Calculated properties

| Compound | Space group | Theory | Result |
|---|---|---|---|
| Ta3W2Rh | No. 123 | DFT-r2SCAN | partial DOS of Ta 5d states at EF per eV and Ta atom 0.50; partial DOS of W 5d states at EF per eV and W atom 0.82; partial DOS of Rh 4d states at EF per eV and Rh atom 0.62 |
| Er2Mg3Ru | P4/mmm | DFT-r2SCAN | partial DOS of Er 5d states at EF per eV and Er atom 0.43; partial DOS of Ru 4d states at EF per eV and Ru atom 0.35 |
| ScCoCuIn | F-43m | DFT-r2SCAN | partial DOS of Sc 3d states at EF per eV and Sc atom 0.69; partial DOS of Co 3d states at EF per eV and Co atom 0.34; partial DOS of Cu 3d states at EF per eV and Cu atom 0.11; partial DOS of In 5s states at EF per eV and In atom 0.016; partial DOS of In 5p states at EF per eV and In atom 0.33 |
| MnFeCo6 | No. 38 | DFT-r2SCAN | partial DOS of Mn 3d states at EF per eV and Mn atom 0.31; partial DOS of Fe 3d states at EF per eV and Fe atom 0.45; partial DOS of Co 3d states at EF per eV and Co atom 0.68 |
| Pt2AlSn | No. 11 | DFT-r2SCAN | partial DOS of Pt 5d states at EF per eV and Pt atom 0.18; partial DOS of Al 3p states at EF per eV and Al atom 0.26; partial DOS of Sn 5s states at EF per eV and Sn atom 0.066; partial DOS of Sn 5p states at EF per eV and Sn atom 0.38 |
| Sc3RhGa5 | No. 189 | DFT-r2SCAN | partial DOS of Sc 3d states at EF per eV and Sc atom 0.41; partial DOS of Rh 4d states at EF per eV and Rh atom 0.22; partial DOS of Ga 4s states at EF per eV and Ga atom 0.017; partial DOS of Ga 4p states at EF per eV and Ga atom 0.18 |
| Sc3RhSi3 | Pnma | DFT-r2SCAN | partial DOS of Sc 3d states at EF per eV and Sc atom 0.62; partial DOS of Rh 4d states at EF per eV and Rh atom 0.41; partial DOS of Si 3p states at EF per eV and Si atom 0.16 |
| Sr3Ag2Au9 | No. 71 | DFT-r2SCAN | partial DOS of Sr 4d states at EF per eV and Sr atom 0.28; partial DOS of Ag 4d states at EF per eV and Ag atom 0.035; partial DOS of Au 5d states at EF per eV and Au atom 0.051 |
| AlCrRhO6 | No. 102 | DFT-r2SCAN | partial DOS of Al 3p states at EF per eV and Al atom 0.016; partial DOS of Cr 3d states at EF per eV and Cr atom 0.67; partial DOS of Rh 4d states at EF per eV and Rh atom 0.48; partial DOS of O 2p states at EF per eV and O atom 0.18 |
| Tl3Sc2PaS6 | No. 12 | r²SCAN+rVV10 | partial DOS of Tl 6s states at EF per eV and Tl atom 0.024; partial DOS of Tl 6p states at EF per eV and Tl atom 0.75; partial DOS of Sc 3d states at EF per eV and Sc atom 0.31; partial DOS of Pa 6d states at EF per eV and Pa atom 0.13; partial DOS of Pa 5f states at EF per eV and Pa atom 0.59; partial DOS of S 3p states at EF per eV and S atom 0.055 |
| Hf2CrPt9 | P4/mmm | DFT-r2SCAN | partial DOS of Hf 5d states at EF per eV and Hf atom 0.16; partial DOS of Cr 3d states at EF per eV and Cr atom 1.53; partial DOS of Pt 5d states at EF per eV and Pt atom 0.62 |
| YRu2SiP | No. 107 | DFT-r2SCAN | partial DOS of Y 4d states at EF per eV and Y atom 0.41; partial DOS of Ru 4d states at EF per eV and Ru atom 0.34; partial DOS of Si 3p states at EF per eV and Si atom 0.11; partial DOS of P 3p states at EF per eV and P atom 0.11 |
| V3Rh3Pt2 | Immm | DFT-r2SCAN | partial DOS of V 3d states at EF per eV and V atom 0.98; partial DOS of Rh 4d states at EF per eV and Rh atom 0.39; partial DOS of Pt 5d states at EF per eV and Pt atom 0.27 |
| BaMn4O8 | No. 87 | r²SCAN+U | partial DOS of Ba 5d states at EF per eV and Ba atom 0.022; partial DOS of Mn 3d states at EF per eV and Mn atom 0.26; partial DOS of O 2p states at EF per eV and O atom 0.13 |
| Zn5MnO4(BO3)2 | Pmc21 | r²SCAN+U | partial DOS of Zn 3d states at EF per eV and Zn atom 0.042; partial DOS of Mn 3d states at EF per eV and Mn atom 0.47; partial DOS of B 2p states at EF per eV and B atom 0.007; partial DOS of O 2p states at EF per eV and O atom 0.12 |
| Ba3Rh7In2 | R-3m | DFT-r2SCAN | partial DOS of Ba 5d states at EF per eV and Ba atom 0.14; partial DOS of Rh 4d states at EF per eV and Rh atom 0.48; partial DOS of In 5s states at EF per eV and In atom 0.027; partial DOS of In 5p states at EF per eV and In atom 0.13 |
| MgHfPdPt | No. 216 | DFT-r2SCAN | partial DOS of Hf 5d states at EF per eV and Hf atom 0.82; partial DOS of Pd 4d states at EF per eV and Pd atom 0.24; partial DOS of Pt 5d states at EF per eV and Pt atom 0.27 |
| Pt5AuZn4 | No. 123 | DFT-r2SCAN | partial DOS of Pt 5d states at EF per eV and Pt atom 0.23; partial DOS of Au 5d states at EF per eV and Au atom 0.18; partial DOS of Zn 3d states at EF per eV and Zn atom 0.009 |
| CsCuAm2S4 | No. 63 | r²SCAN+rVV10 | partial DOS of Cu 3d states at EF per eV and Cu atom 0.29; partial DOS of Am 6d states at EF per eV and Am atom 0.082; partial DOS of Am 5f states at EF per eV and Am atom 1.58; partial DOS of S 3p states at EF per eV and S atom 0.27 |
| TaW2Se4S2 | No. 160 | r²SCAN+rVV10 | partial DOS of Ta 5d states at EF per eV and Ta atom 1.43; partial DOS of W 5d states at EF per eV and W atom 0.14; partial DOS of Se 4p states at EF per eV and Se atom 0.029; partial DOS of S 3p states at EF per eV and S atom 0.19 |
| Ca2MnIr2 | No. 15 | DFT-r2SCAN | partial DOS of Ca 3d states at EF per eV and Ca atom 0.22; partial DOS of Mn 3d states at EF per eV and Mn atom 0.40; partial DOS of Ir 5d states at EF per eV and Ir atom 1.02 |
| Y6NiRh | No. 26 | DFT-r2SCAN | partial DOS of Y 4d states at EF per eV and Y atom 0.96; partial DOS of Ni 3d states at EF per eV and Ni atom 0.31; partial DOS of Rh 4d states at EF per eV and Rh atom 0.23 |
| Mg4Rh2GaAl | No. 187 | DFT-r2SCAN | partial DOS of Rh 4d states at EF per eV and Rh atom 0.56; partial DOS of Ga 4s states at EF per eV and Ga atom 0.067; partial DOS of Ga 4p states at EF per eV and Ga atom 0.91; partial DOS of Al 3p states at EF per eV and Al atom 0.97 |
| V2MoO6 | No. 136 | r²SCAN+U | partial DOS of V 3d states at EF per eV and V atom 0.44; partial DOS of Mo 4d states at EF per eV and Mo atom 0.37; partial DOS of O 2p states at EF per eV and O atom 0.049 |